crystal  system  theory  remark  binding energy against the free atom (positive if bound) [eV]
single Ti adatom on fully H-passivated 4H-SiC(0001), one H on every outermost Si atom  adsorbate–surface reactions permitted  rev-vdW-DF2  the same calculation in r2SCAN+rVV10 missed its lab check; it reacts with the surface, and a lower structure may well be missing  2.31
one adsorbed Zn atom on the bare (110) surface of GaAs  no reaction with the surface  rev-vdW-DF2  the same calculation in r2SCAN+rVV10 missed its lab check  0.67
one adsorbed Fe atom on the bare (100) surface of ZrN  no reaction with the surface  r2SCAN+rVV10  this method missed its lab check  3.12
a single Fe adatom on Si(111), with one H on each top Si atom  including any reaction with the surface  DFT (PBEsol)  the same calculation in r2SCAN+rVV10 missed its lab check; an atom lies within the surface; it reacts with the surface, and a lower structure may well be missing  4.35
single Sn adatom on α-cristobalite SiO2(101) with 2.4 OSiMe3 and 2.4 OH per nm²  no reaction with the surface  DFT (PBEsol)  the same calculation in r2SCAN+rVV10 missed its lab check; an atom lies within the surface; the program warned about an electronic state  0.54
individual gold atom adsorbed on W(110) bearing a (2×1) adlayer of oxygen in threefold-coordinated hollows at half-monolayer coverage  no reaction with the surface  RPBE  the same calculation in r2SCAN+rVV10 missed its lab check  2.38
one adsorbed Sb atom on the bare (100) surface of TiC  no reaction with the surface  RPBE  the same calculation in r2SCAN+rVV10 missed its lab check  2.02
one adsorbed Fe atom on the bare (110) surface of RuO₂  no reaction with the surface  RPBE  the same calculation in r2SCAN+rVV10 missed its lab check; the slab's magnetism may be an artefact  3.34
single Pt adatom on hydroxylated monoclinic HfO2(-111), with 2.3 terminal OH and 2.3 bridging OH per nm²  no reaction with the surface  HSE06+D3(BJ)//r2SCAN+rVV10  the same calculation in r2SCAN+rVV10 missed its lab check  3.52